PBEsol + SOC + Landauer transport predicts that the (1 0 11)/[010] STGB in C11b WSi₂ (remark: the same calculation in r2SCAN missed its lab check on pure metals' clean boundaries; sensitive to the cell, as the crystal has few channels) has a specific resistance of 8.85 fΩ m², an electron reflection coefficient R (mean) of 58.0 % and a conductance per area from the Landauer formula of 0.06557 ×10¹⁵ S/m².
r²SCAN predicts that the Σ = 57 (558)/[11̄0] symmetrical tilt boundary in BCC tungsten (remark: not checked against measurements) has a work of separation of 5.45 J m-2.
r²SCAN gives wurtzite-structure GaN with an overall cation-site Sc fraction of 41.7% and the dopants placed only in every other basal plane (unstrained Ga₂₈Sc₂₀N₄₈ supercell) (remark: the same calculation in r2SCAN+rVV10 missed its lab check) an optical dielectric constant normal to the c-axis of 5.98 and an ε∞,∥ of 5.87.
r²SCAN+rVV10 gives the reaction N(g) → N(surface) on initially bare Ru(0001), after adsorbing 11.9 N per nm² (0.76 nm² cell) (remark: this method missed its lab check; a rebuilt layer, which a real surface needn't reach) an avg. reaction energy, zero to current coverage of -5.18 eV.
ωB97M-V//ωB97X-D3(BJ) gives gaseous SbMe(NCO) (name: (isocyanato)(methyl)antimony) (remark: not checked against measurements) an adiabatic ionisation potential (AIP) of 7.76 eV.
HSE06 gives an O vacancy (V_O) in HfZrO₄ (Pc, no. 7) (polar orthorhombic phase, Hf and Zr in alternate (001) planes, charge +1, spin 1/2, on the O site with 1 Hf and 2 Zr at a mean 2.11 Å, about C1 symmetry, nucleus: O with 2 Hf at 2.05 to 2.14 Å and 1 Zr at 2.13 Å, 3.21 Å from the atom with the most spin) an isotropic ¹⁷O HFCC of -10.4 MHz, a ¹⁷O dipolar hyperfine coupling T (A∥ = a_iso + 2T) of -4.02 MHz, a ¹⁷O NQCC of 1.31 MHz, a quadrupole asymmetry parameter of 0.66, a Voronoi spin population of the atom of 0.048 electrons and a s-orbital spin population in the atom's PAW sphere of 0.001 electrons.
HSE06 on r²SCAN+rVV10 geometries gives the antipolar Pbca phase of HfO₂ with Ca substituted on 3.12% of the cation sites and 1.56% of the O sites vacant for charge compensation (εxx = εyy = -3% referred to the polar phase's (001) plane, this phase's own lowest-energy orientation, one SQS realization, Hf₃₁CaO₆₃) (remark: not checked against measurements) a ΔE_HOMO relative to the polar Pca2_1 film, aligned at the anions of -0.19 eV and a ΔE_CBM vs polar Pca21 film (anion alignment) of 0.05 eV.
HSE06 ΔSCF on r²SCAN geometries predicts that an O atom (neighbours Zn at 1.90 Å (which has 5 O), Zn at 1.95 Å (4 O), Ga at 2.03 Å (6 O), In at 2.14 Å (6 O); 2.55 Å from the defect) at interstitial H (charge -1; as H on metal; nearest metals In at 1.8 Å, Zn at 2.0 Å, Zn at 2.5 Å, Ga at 3.2 Å and Zn at 3.2 Å) in InGaZnO₄ quenched into the amorphous state at 270 K ps⁻¹ (remark: not checked against measurements; a learned potential made the glass; usually not the lowest form at this charge; includes a lasting rearrangement of the glass; without the cell's charged background, about 0.2 eV higher per unit of positive charge) has a ΔEB(O 1s) with respect to the pristine-film O average of -0.89 eV.
ωB97M-V/SMD//B3LYP-D4 with no outer waters gives the aqueous conversion of [TiO(OH)4]²⁻ (distorted square pyramidal, singlet) to [Ti(OH)6]²⁻ (octahedral, singlet) (any H2O consumed or released counted as liquid water) (remark: not checked against measurements) a standard Gibbs energy change (ΔG°, 25 °C) of 21.9 kJ/mol.
GGA-PBEsol predicts that a stack of orthorhombic Hf0.5Zr0.5O2 between TiN(111) electrodes (the stack's interface 1) (remark: one small model of the interface; the same calculation in HSE06 failed its lab check on electron barriers) has a p-type SBH, EF − E_VBM(oxide) of 3.49 eV.
a collision-limit estimate on ωB97M(2)//PBE0-D3(BJ) gives the gas-phase reaction GaMe2(OtBu) → GaMe(OtBu) + Me (remark: not checked against measurements) a maximum possible log10 k∞ at 200 °C, k∞ in s⁻¹ of -16.2, a maximum possible log10 k∞ at 300 °C, k∞ in s⁻¹ of -10.2 and a maximum possible log10 k∞ at 400 °C, k∞ in s⁻¹ of -5.9.
r²SCAN predicts that a Ga atom occupying a P lattice site (Ga_P) in InP (defect charge of -2) (remark: such values missed their lab check, which had only other elements; one k-point can split like atoms by about 0.3 eV) has an initial-state contribution to the In 3d XPS binding-energy shift from the pristine crystal, averaged over 4 atoms 2.5 Å from the defect centre of -1.20 eV and an initial-state contribution to the P 2p XPS binding-energy shift from the pristine crystal, averaged over 11 atoms 4.2 Å from the defect centre of -0.56 eV.